rutile TiO2 (P42/mnm) (gap: HSE06, wavelength: 232, period: 94, width: 28, height: 140) was studied in r2SCAN+U with the gap of HSE06, with independent particles, where its real part of the film's complex refractive index at 232 nm equals 2.70 and its film extinction coefficient at 232 nm equals 1.67.